## BaSr2In2As4 in C2/m
r2SCAN+rVV10 results
Ba 5p orbital occupancy per atom: 6.0
mean energy of the filled barium 5p states measured from the valence band edge: -13.49 eV
In 5s orbital occupancy per atom: 1.2
mean energy of the filled indium 5s states measured from the valence band edge: -6.19 eV
In 5p orbital occupancy per atom: 1.8
As 4s orbital occupancy per atom: 1.7

## LiGeTaO5 in C2/c
r²SCAN results
O 2p orbital occupancy per atom: 5.0
mean energy of the filled oxygen 2p states measured from the valence band edge: -2.25 eV

## RbSb₂Cl₇ in #2
r2SCAN+rVV10 results
Rb 4p orbital occupancy per atom: 6.0
mean energy of the filled rubidium 4p states measured from the valence band edge: -8.98 eV
Sb 5s orbital occupancy per atom: 1.9
mean energy of the filled antimony 5s states measured from the valence band edge: -6.92 eV
Sb 5p orbital occupancy per atom: 2.0
Cl 3p orbital occupancy per atom: 5.5

## CaAg₅In₂ in #71
r²SCAN results
Ag 4d orbital occupancy per atom: 9.8
normalized first moment of the occupied Ag 4d projected density of states about EF: -4.94 eV
In 5s orbital occupancy per atom: 1.5
normalized first moment of the occupied In 5s projected density of states about EF: -5.52 eV
In 5p orbital occupancy per atom: 2.6
normalized first moment of the occupied In 5p projected density of states about EF: -2.49 eV

## SrInAlTe₄ in #125
r2SCAN+rVV10 results
In 5s orbital occupancy per atom: 1.1
mean energy of the filled indium 5s states measured from the valence band edge: -5.52 eV
In 5p orbital occupancy per atom: 1.7
Al 3p orbital occupancy per atom: 1.9
Te 5s orbital occupancy per atom: 1.7
mean energy of the filled tellurium 5s states measured from the valence band edge: -10.36 eV

## C8H12F6N4O6S2Zn in P-1
r2SCAN+rVV10 results
Zn 3d orbital occupancy per atom: 9.9
mean energy of the filled zinc 3d states measured from the valence band edge: -4.60 eV
C 2p orbital occupancy per atom: 2.4
mean energy of the filled carbon 2p states measured from the valence band edge: -5.19 eV
O 2p orbital occupancy per atom: 4.9
mean energy of the filled oxygen 2p states measured from the valence band edge: -3.54 eV

## La₅GaSe₈ in #82
r2SCAN+rVV10 results
La 5d orbital occupancy per atom: 1.8
La 4f orbital occupancy per atom: 0.2
mean energy of the filled lanthanum 4f states measured from the valence band edge: -1.74 eV
Ga 4s orbital occupancy per atom: 1.9
mean energy of the filled gallium 4s states measured from the valence band edge: -3.46 eV
Ga 4p orbital occupancy per atom: 1.1

## Sr₅Ir₂Ga₅ in #12
r²SCAN results
Ir 5d orbital occupancy per atom: 8.4
normalized first moment of the occupied Ir 5d projected density of states about EF: -2.44 eV
Ga 4s orbital occupancy per atom: 1.5
normalized first moment of the occupied Ga 4s projected density of states about EF: -6.15 eV
Ga 4p orbital occupancy per atom: 2.5
normalized first moment of the occupied Ga 4p projected density of states about EF: -1.89 eV

## BaSiN₂ in #64
r²SCAN results
Ba 5p orbital occupancy per atom: 5.9
mean energy of the filled barium 5p states measured from the valence band edge: -12.15 eV
Si 3p orbital occupancy per atom: 1.1
mean energy of the filled silicon 3p states measured from the valence band edge: -4.28 eV
N 2p orbital occupancy per atom: 4.6
mean energy of the filled nitrogen 2p states measured from the valence band edge: -2.50 eV

## LaUO₂I₂ in #99
r2SCAN+rVV10 results
La 5d orbital occupancy per atom: 1.3
mean energy of the filled lanthanum 5d states measured from the valence band edge: -5.74 eV
La 4f orbital occupancy per atom: 0.2
mean energy of the filled lanthanum 4f states measured from the valence band edge: -4.83 eV
U 6d orbital occupancy per atom: 1.4
mean energy of the filled uranium 6d states measured from the valence band edge: -5.55 eV

## MgMnRh2 in P4/mmm
r²SCAN results
Mn 3d orbital occupancy per atom: 5.5
normalized first moment of the occupied Mn 3d projected density of states about EF: -2.78 eV
Rh 4d orbital occupancy per atom: 8.6
normalized first moment of the occupied Rh 4d projected density of states about EF: -2.29 eV

## Mg3PdAu2Ga3 in P-62m
r²SCAN results
Ga 4p orbital occupancy per atom: 2.7
normalized first moment of the occupied Ga 4p projected density of states about EF: -3.28 eV

## half-Heusler TiPdSn
r²SCAN results
Ti 3d orbital occupancy per atom: 2.8
mean energy of the filled titanium 3d states measured from the valence band edge: -1.57 eV
Pd 4d orbital occupancy per atom: 9.2
mean energy of the filled palladium 4d states measured from the valence band edge: -4.01 eV
Sn 5s orbital occupancy per atom: 1.4
mean energy of the filled tin 5s states measured from the valence band edge: -7.58 eV

## YSc2SnN in P4/mmm
r²SCAN results
Y 4d orbital occupancy per atom: 2.1
normalized first moment of the occupied Y 4d projected density of states about EF: -2.93 eV
Sc 3d orbital occupancy per atom: 1.8
normalized first moment of the occupied Sc 3d projected density of states about EF: -2.35 eV
Sn 5s orbital occupancy per atom: 1.3
normalized first moment of the occupied Sn 5s projected density of states about EF: -8.37 eV

## CsRb₂PdF₆ in #14
r²SCAN results
Cs 5p orbital occupancy per atom: 5.9
mean energy of the filled cesium 5p states measured from the valence band edge: -7.18 eV
Rb 4p orbital occupancy per atom: 6.0
mean energy of the filled rubidium 4p states measured from the valence band edge: -9.57 eV
Pd 4d orbital occupancy per atom: 7.9
mean energy of the filled palladium 4d states measured from the valence band edge: -3.06 eV

## Sn₄SbAs₅ in #139
r²SCAN results
Sn 5s orbital occupancy per atom: 1.6
normalized first moment of the occupied Sn 5s projected density of states about EF: -6.81 eV
Sn 5p orbital occupancy per atom: 2.1
Sb 5s orbital occupancy per atom: 1.8
normalized first moment of the occupied Sb 5s projected density of states about EF: -9.06 eV
Sb 5p orbital occupancy per atom: 2.8

## V₃Fe₅B₂ in #127
r²SCAN results
V 3d orbital occupancy per atom: 3.9
normalized first moment of the occupied V 3d projected density of states about EF: -2.47 eV
Fe 3d orbital occupancy per atom: 6.9
normalized first moment of the occupied Fe 3d projected density of states about EF: -2.45 eV
B 2p orbital occupancy per atom: 2.8
normalized first moment of the occupied B 2p projected density of states about EF: -4.53 eV

## Bi₂FeGaO₆ in #8
r2SCAN+U results
Ga 4s orbital occupancy per atom: 0.5
mean energy of the filled gallium 4s states measured from the valence band edge: -5.88 eV
Ga 4p orbital occupancy per atom: 0.8
mean energy of the filled gallium 4p states measured from the valence band edge: -3.94 eV
O 2p orbital occupancy per atom: 5.0
mean energy of the filled oxygen 2p states measured from the valence band edge: -2.66 eV

## Nb₃FeN in #63
r²SCAN results
Nb 4d orbital occupancy per atom: 4.0
normalized first moment of the occupied Nb 4d projected density of states about EF: -2.64 eV
Fe 3d orbital occupancy per atom: 6.7
normalized first moment of the occupied Fe 3d projected density of states about EF: -2.42 eV
N 2p orbital occupancy per atom: 4.0
normalized first moment of the occupied N 2p projected density of states about EF: -6.01 eV

## Cu₆MgOF₁₁ in #1
r2SCAN+U results
Cu 3d orbital occupancy per atom: 9.3
mean energy of the filled copper 3d states measured from the valence band edge: -3.89 eV
O 2p orbital occupancy per atom: 5.1
mean energy of the filled oxygen 2p states measured from the valence band edge: -4.14 eV
F 2p orbital occupancy per atom: 5.7
mean energy of the filled fluorine 2p states measured from the valence band edge: -5.02 eV

## Ca₂GaRhO₆ in #14
r²SCAN results
O 2p orbital occupancy per atom: 5.0
normalized first moment of the occupied O 2p projected density of states about EF: -2.93 eV

## Ba₄SiI₃ in #13
r2SCAN+rVV10 results
Ba 5p orbital occupancy per atom: 6.0
normalized first moment of the occupied Ba 5p projected density of states about EF: -14.73 eV
Si 3p orbital occupancy per atom: 4.4
normalized first moment of the occupied Si 3p projected density of states about EF: -1.11 eV
I 5p orbital occupancy per atom: 5.7
normalized first moment of the occupied I 5p projected density of states about EF: -5.45 eV

## Zr₃Co₂NiAl₃ in #189
r²SCAN results
Al 3p orbital occupancy per atom: 2.4
normalized first moment of the occupied Al 3p projected density of states about EF: -2.85 eV

## MgZnSn in #186
r²SCAN results
Zn 3d orbital occupancy per atom: 10
normalized first moment of the occupied Zn 3d projected density of states about EF: -8.09 eV
Sn 5s orbital occupancy per atom: 1.7
normalized first moment of the occupied Sn 5s projected density of states about EF: -7.97 eV
Sn 5p orbital occupancy per atom: 4.1
normalized first moment of the occupied Sn 5p projected density of states about EF: -3.09 eV

## KBiPo₂ in #166
r2SCAN+rVV10 results
K 3p orbital occupancy per atom: 6.0
mean energy of the filled potassium 3p states measured from the valence band edge: -13.97 eV
Bi 6s orbital occupancy per atom: 2.0
mean energy of the filled bismuth 6s states measured from the valence band edge: -10.17 eV
Bi 6p orbital occupancy per atom: 2.6
mean energy of the filled bismuth 6p states measured from the valence band edge: -2.65 eV

## AgZn₆Al₃ in #164
r²SCAN results
Ag 4d orbital occupancy per atom: 9.9
normalized first moment of the occupied Ag 4d projected density of states about EF: -5.43 eV
Zn 3d orbital occupancy per atom: 10
normalized first moment of the occupied Zn 3d projected density of states about EF: -7.90 eV
Al 3p orbital occupancy per atom: 2.7
normalized first moment of the occupied Al 3p projected density of states about EF: -4.51 eV

## Ba2CeBe2P4 in C2/m
r²SCAN results
Ba 5p orbital occupancy per atom: 6.0
mean energy of the filled barium 5p states measured from the valence band edge: -13.17 eV
Ce 5d orbital occupancy per atom: 2.3
Ce 4f orbital occupancy per atom: 1.0
mean energy of the filled cerium 4f states measured from the valence band edge: -0.65 eV
P 3p orbital occupancy per atom: 4.1

## SrYPt₂P₂ in #164
r²SCAN results
Y 4d orbital occupancy per atom: 1.9
normalized first moment of the occupied Y 4d projected density of states about EF: -3.27 eV
Pt 5d orbital occupancy per atom: 9.1
normalized first moment of the occupied Pt 5d projected density of states about EF: -3.71 eV
P 3p orbital occupancy per atom: 4.0
normalized first moment of the occupied P 3p projected density of states about EF: -3.73 eV

## Y₂CoNiGa₄ in #38
r²SCAN results
Y 4d orbital occupancy per atom: 2.1
normalized first moment of the occupied Y 4d projected density of states about EF: -2.37 eV
Co 3d orbital occupancy per atom: 7.9
normalized first moment of the occupied Co 3d projected density of states about EF: -1.47 eV
Ni 3d orbital occupancy per atom: 8.8
normalized first moment of the occupied Ni 3d projected density of states about EF: -1.98 eV

## Sr₅Ge₇ in #189
r²SCAN results
Ge 4s orbital occupancy per atom: 1.5
normalized first moment of the occupied Ge 4s projected density of states about EF: -8.47 eV
Ge 4p orbital occupancy per atom: 3.3
normalized first moment of the occupied Ge 4p projected density of states about EF: -2.53 eV

## Mg₂CrTa₂O₈ in #2
r2SCAN+U results
Cr 3d orbital occupancy per atom: 4.3
mean energy of the filled chromium 3d states measured from the valence band edge: -1.84 eV
Ta 5d orbital occupancy per atom: 2.4
mean energy of the filled tantalum 5d states measured from the valence band edge: -6.44 eV
O 2p orbital occupancy per atom: 5.1
mean energy of the filled oxygen 2p states measured from the valence band edge: -5.15 eV

## InSb₄Te₇ in #164
r2SCAN+rVV10 results
Te 5s orbital occupancy per atom: 1.8
normalized first moment of the occupied Te 5s projected density of states about EF: -11.41 eV
Te 5p orbital occupancy per atom: 4.2
normalized first moment of the occupied Te 5p projected density of states about EF: -2.94 eV